Computed values

When the point defect V_N in Zn(N3)2 (P21/c, no. 14) (site 4e at 0.41 0.57 0.82) is calculated with DFT-HSE06, the transition level above valence band (+1/0) is 3.51 eV, the transition level below conduction band (+1/0) is 1.39 eV, the transition level above valence band (0/-1) is 4.18 eV and the transition level below conduction band (0/-1) is 0.73 eV.
We ran r2SCAN+rVV10 on the (110) B1 TmSb surface (terminated by half a layer of TmSb, with TmSb beneath) and found that its outer atoms move out from slab middle (Tm) is -0.29 Å and its outer atoms move out from slab middle (Sb) is 0.09 Å.
We ran DFT-HSE06 on the (100) BaVO3Cl surface (Pnma, no. 62) (Ba-terminated, with O beneath, from the bulk band edges) and found that its electron affinity is 2.48 eV.
When the (001) perovskite BaZrS3 surface (Pnma, no. 62) (terminated by 2 S, with S beneath) is calculated with r2SCAN+rVV10, the computed gap at face is 1.01 eV.
We ran r2SCAN+U on the (100) Ni2GeO4 surface (Fd-3m, no. 227) (terminated by half a layer of Ni2O4, with Ge beneath, from the bulk band edges) and found that its ionization energy is 7.51 eV.
When the (111) ordered Y2AsTe0.5Se0.5 surface (P2/m, no. 10) (Y4As2TeSe-terminated, with Y4As2TeSe beneath) is calculated with r2SCAN+rVV10, the surface energy is 0.77 J/m2.
When the point defect Sb_i in Ba4TiSb4 (P42/nmc, no. 137) (in the growth that favours it most) is calculated with r2SCAN+rVV10 with HSE06 band edges (remark: further charges may be stable), the formation energy with Fermi level at valence band top (charge +3) is 0.90 eV, the formation energy with Fermi level at valence band top (charge +2) is 0.96 eV, the formation energy with Fermi level at valence band top (charge +1) is 1.04 eV, the formation energy with Fermi level at valence band top (charge 0) is 1.58 eV and the formation energy with Fermi level at valence band top (charge -1) is 2.37 eV.
We ran r2SCAN+rVV10 with HSE06 band edges on the point defect As_S in BS2 (P21/c, no. 14) (site 4e at 0.39 0.74 0.78, in the growth that favours it most) and found that its formation energy with Fermi level at valence band top (charge +1) is 0.70 eV, its formation energy with Fermi level at valence band top (charge 0) is 1.22 eV and its formation energy with Fermi level at valence band top (charge -1) is 3.36 eV.
When the point defect V_Sr in Sr3O(CO4) (I4/mcm, no. 140) (site 8h at 0.18 0.68 0) is calculated with DFT-HSE06 (remark: further charges may be stable), the transition level above valence band (+2/0) is 0.85 eV, the transition level below conduction band (+2/0) is 5.73 eV, the transition level above valence band (0/-2) is 1.11 eV and the transition level below conduction band (0/-2) is 5.48 eV.
When the point defect Te_Ga in Ga2TeS2 (I41md, no. 109) is calculated with DFT-HSE06 (remark: further charges may be stable), the transition level above valence band (-1/-3) is 2.15 eV and the transition level below conduction band (-1/-3) is 0.87 eV.
When the (010) YMg2Co surface (P-1, no. 2) (Y-terminated, with MgCo beneath) is calculated with DFT-r2SCAN, the outer atoms move out from slab middle (Y) is -0.12 Å.
We ran r2SCAN+rVV10 on a random alloy of MgTe0.244Se0.756 (F-43m) and found that its mixing energy is 11.8 meV/atom, its interaction parameter is 0.128 eV per shared site, its density is 3.46 g/cm³ and its volume above Vegard's law is -0.2 %.